Calculated properties

[r²SCAN+rVV10] ordered Hg0.5Zn0.5As2 (space group C2): energy of formation = -0.05 eV per atom
[r2SCAN] Sr2Sc2O5 (space group Pbcm): energy of formation = -3.47 eV per atom
[r2SCAN] MnScN2 (space group P3m1): energy of formation = -1.14 eV per atom
[r2SCAN] NiPdO3 (space group Cmmm): energy of formation = -0.77 eV per atom
[r2SCAN] Pt3Si (space group I4/mcm): energy of formation = -0.49 eV per atom [observed: Pt3Si (phase not stated): formation enthalpy = -211 kJ/mol (298 K)]
[r2SCAN] SrP2Se6 (space group Cmmm): energy of formation = -0.50 eV per atom
[r2SCAN] Zr2TiN4 (space group P21/m): energy of formation = -1.71 eV per atom
[r²SCAN+rVV10] Ni3In2Pb5 (space group I4/mmm), non-spin-polarized: energy of formation = 0.09 eV per atom
[r²SCAN+rVV10] Co2PdBi (space group I4/mmm): energy of formation = 0.33 eV per atom
[r2SCAN] SrAg3GaSe4 (space group P42/mmc): energy of formation = -0.57 eV per atom
[r²SCAN+rVV10] Al2SeF4 (space group C2/m): energy of formation = -3.13 eV per atom
[PBEsol] barium rhodate (space group Pnma): energy of formation = -1.75 eV per atom
[r²SCAN+rVV10] Ru2InSb5 (space group Pmn21): energy of formation = -0.13 eV per atom
[r²SCAN+rVV10] MgSO3·5H2O (space group P1): energy of formation = -1.32 eV per atom
[r2SCAN] Sc4Fe7Si6 (space group Im-3m): energy of formation = -0.46 eV per atom
[r2SCAN] MnRu3As8 (space group P2/m): energy of formation = -0.39 eV per atom
[r2SCAN] BaScP2 (space group Cmme): energy of formation = -1.16 eV per atom
[r²SCAN+U+rVV10] Co2ClF3 (space group P-1): energy of formation = -1.99 eV per atom
[r2SCAN] TiIn2Ge (space group P4/nmm): energy of formation = -0.17 eV per atom
[r2SCAN] ditantalum nitride (space group I41/amd): energy of formation = -0.94 eV per atom [observed: Ta2N (phase not stated): formation enthalpy = -272.8 kJ/mol (298 K)]
[r2SCAN] Ti4Mn6AlGe (space group P-3m1): energy of formation = -0.25 eV per atom
[r2SCAN] Mg5Au4Al11 (space group C2/m): energy of formation = -0.30 eV per atom
[r²SCAN+rVV10] LaYSnSe5 (space group Pbam), non-spin-polarized: energy of formation = -1.59 eV per atom
[r2SCAN] ordered YIn0.25Al0.75 (space group P4/mmm): energy of formation = -0.48 eV per atom
[r2SCAN] La4Co3GeC3 (space group Pm-3n): energy of formation = -0.32 eV per atom
[PBEsol] SrNiN (space group Pnma): energy of formation = -0.55 eV per atom
[r²SCAN+rVV10] manganese diphosphide (space group Pnnm): energy of formation = -0.43 eV per atom
[r²SCAN+rVV10] CoGaSe3 (space group R-3m): energy of formation = -0.38 eV per atom
[r²SCAN+rVV10] CuCdAlTe3 (space group P2221), non-spin-polarized: energy of formation = -0.42 eV per atom
[r2SCAN] Ta4Nb2O15 (space group C2/m): energy of formation = -3.01 eV per atom
[r2SCAN] TiGa2Sn2 (space group P4/mmm): energy of formation = 0.04 eV per atom
[r²SCAN+rVV10] HfRuTaO7 (space group Pna21): energy of formation = -2.56 eV per atom